{"compound": "monoclinic CoNi₄", "space_group": "C2/m, #12", "system": "(001) surface, 5.2 Å thick layer", "method": "PBEsol", "WF [eV]": 4.7}
{"compound": "Al4P2AsSb", "space_group": "R3m", "system": "(11-20) surface, 6.0 Å film", "method": "PBE+D3(BJ)", "remark": "doubtful: so small a gap may close between the k-points", "calculated energy band gap [eV]": 0.0}
{"compound": "tetragonal HfTiN₂", "space_group": "P4/mmm, #123", "system": "Ta_Hf defect, 1/8 substitution", "method": "PET-OMat-S (machine-learned potential)", "substitutional energy [eV]": 1.5}
{"compound": "cubic STO", "space_group": "Pm3̄m, #221", "system": "Pb_Sr defect, 1/7 substitution", "method": "PBE", "cell length a [Å]": 3.945, "average distance from the dopant site to its 12 nearest neighbors [Å]": 2.811, "relative change in mean atomic volume [%]": 0.307}
{"compound": "trigonal SrInAl₂Sb", "space_group": "P3m1, #156", "system": "(112̄0) surface, 6.8 Å thick layer", "method": "PBEsol", "WF [eV]": 3.7}
{"compound": "tetragonal chromium niobate", "space_group": "I4̄m2, #119", "method": "PBE", "total magnetic moment per atom [μB per atom]": 0.5}
{"compound": "cubic indium monotelluride", "space_group": "Fm3̄m, #225", "system": "V_Te[0] defect, periodic cell with 32 atoms", "method": "r2SCAN", "density of electronic states g(E) within roughly 0.4 eV on either side of the Fermi level [states/eV per atom]": 0.381}
{"compound": "L12 Fe₃Pt", "space_group": "Pm3̄m, #221", "system": "Co_Fe defect, dopant: Co, 4.17%", "method": "PBE", "cell length a [Å]": 3.730, "average distance from the dopant site to its 12 nearest neighbors [Å]": 2.606, "relative change in mean atomic volume [%]": -0.158}